Computed values

r²SCAN predicts that the (100) surface of CaGeSiO5 (C2/c) has an ionization potential of 6.93 eV.
r²SCAN predicts that sodium on the cadmium site (Na_{Cd}) in CdLaCsTe3 (Cmcm) has a room-temperature width of the acceptor's emission band of 0.44 eV and a defect's Huang-Rhys factor of 58.8.